Computed values

Compound, Symmetry, Method, Calculated least direct gap [eV]
HLiS, Cc, r²SCAN+rVV10, 3.95